DFT results

According to r2SCAN+rVV10, the etch step (*O)3SiF + MeOH(g) → (*O)2SiF(OCH3) + *OH (MeOH breaking the Si-O back bond) on OH-functionalized amorphous SiO2 at 4.1 OH/nm² (at the Si that starts bonded to F at 1.58, O at 1.60, O at 1.61 and O at 1.63 Å, whose 1.63 Å bond breaks, 1.45 nm² cell) (remark: this method missed its lab check on barriers; one patch of a glass that a learned potential made; one site of one small amorphous model; the reference surface relaxed to a lower form; the surface is metastable, as it has a lower form) has an activation barrier relative to the adsorbed reactants of 1.42 eV, an E(TS) − E(separated reactants) of 0.75 eV and an Ea,rev of 1.92 eV.
According to HSE06-D3(BJ)//r2SCAN+rVV10 with a CCSD(T) cluster correction, the reaction Si3H8(g) → SiH(SiH3)2* + H* (dissociative adsorption) at the two atoms of one dimer (bare Si and bare Si) on otherwise H-terminated Si(001)-(2×1) (2.36 nm² cell) (remark: r2SCAN+rVV10 missed its lab check on barriers) has an activation barrier relative to the adsorbed state of 0.36 eV, an apparent activation energy (TS relative to the separated reactants) of -0.28 eV, an Ea,rev of 2.50 eV and a maximum uphill energy along the reaction pathway, from any state to any later one of 0.36 eV.
At the RPBE//r2SCAN+rVV10 level, the ligand transfer F* + Si(CH3)4 → CH3* + SiF(CH3)3, which hands CH3 to a top In atom (originally bonded to 3 O and 3 F) on F-covered bixbyite In2O3(111) with 3.4 F atoms per nm² (1.78 nm² cell) (remark: r2SCAN+rVV10 missed its lab check on barriers) shows an activation barrier relative to the adsorbed state of 2.10 eV, an energy of the transition state relative to the isolated reactants of 2.40 eV, a barrier for the reverse step, starting from the adsorbed products of 1.54 eV and a largest cumulative energy rise from any state to a later one on the reaction and desorption pathway of 2.40 eV.
At the RPBE//r2SCAN+rVV10 level, the etch step CCl4(g) → CCl3 (near the surface, with no covalent bond to it) + Cl (on 1 Co and 1 Si) (CCl4 breaking its C-Cl bond) on clean (111)-oriented CoSi2 surface terminating in a silicon–cobalt–silicon triple layer (1.10 nm² cell) (remark: not checked against measurements; the path was followed in a higher electronic state) shows an activation barrier relative to the adsorbed state of 0.33 eV, an energy of the transition state relative to the isolated reactants of 0.57 eV, a reverse reaction barrier of 0.50 eV and an effective activation energy Ea,eff (largest uphill climb from any state to a later one) of 0.57 eV.
According to HSE06-D3(BJ)//r2SCAN+rVV10, the reaction N-AlMe(OiPr)* + N → N-AlMe(OCMe2)* + NH (hydrogen abstraction by a radical; following N-H* + AlMe2(OiPr) → N-AlMe(OiPr)* + CH4; the grafted Al is bonded to one N and one NH2 of the surface) on AlN (10-10) facet with one Al–NH2 bond per top Al and one N–H bond per top N (0.93 nm² cell) (remark: not checked against measurements) has an energy barrier relative to the adsorbed reactants of 0.47 eV, a ΔE‡ relative to separated reactants of 0.38 eV, a ΔE‡_rev (adsorbed products → TS) of 0.27 eV and an overall barrier Eb (biggest climb from any state to a downstream state, up to and including desorption) of 0.47 eV.
According to rev-vdW-DF2//r2SCAN+rVV10, the reaction OH* + MeSO3H → O3SMe* + H2O (surface group's replacement) on rutile SnO2(110), hydroxylated with 4.7 terminal OH/nm² and 4.7 bridging OH/nm² (1.29 nm² cell) (remark: not checked against measurements; sensitive to the slab's thickness) has a reaction barrier starting from an intermediate, E_act of 0.58 eV, an apparent activation energy (TS relative to the separated reactants) of -0.25 eV, a ΔE‡_rev (adsorbed products) of 0.81 eV and a max(Ej − Ei) over all states i and later states j of the reaction path, including the desorbed state of 0.58 eV.
At the rev-vdW-DF2//r2SCAN+rVV10 level, the reaction C4H12NSi* + H2 → C4H13NSi + H* at a full inhibitor layer of bis(dimethylamino)dimethylsilane (bound by SiMe2(NMe2)2 + H* → SiC4H12N* + C2H7N; 1.8 per nm²) on amorphous Al2O3 with 7.2 OH per nm² (1.11 nm² cell) (remark: r2SCAN+rVV10 missed its lab check on layers' densities and losses; one patch of a glass that a learned potential made; the slab has a lower form) shows an activation energy from the adsorbed state of 2.51 eV, an apparent barrier (transition state vs. separated reactants) of 2.44 eV, a final-state energy with products adsorbed, relative to reactants at infinite separation of 1.39 eV, a reaction energy between isolated reactants and isolated products of 2.07 eV, a ΔEr for non-interacting reactants going to non-interacting products, with the surface annealed of 1.89 eV and a by-product desorption energy of 0.67 eV.
At the RPBE//r2SCAN+rVV10 level, the reaction N-H* + WF6 → N-WF5* + HF (first ligand exchange) on β-Si3N4(0001) with 6.0 surface NH2 and 6.0 surface NH species per square nanometre (1.50 nm² cell) (remark: r2SCAN+rVV10 missed its lab check on barriers; other bonds change too) shows an activation barrier relative to the adsorbed state of 0.87 eV, an apparent activation energy (TS relative to the separated reactants) of 1.18 eV, a ΔE‡_rev (adsorbed products) of 0.69 eV and a max(Ej − Ei) over all states i and later states j of the reaction path, including the desorbed state of 1.18 eV.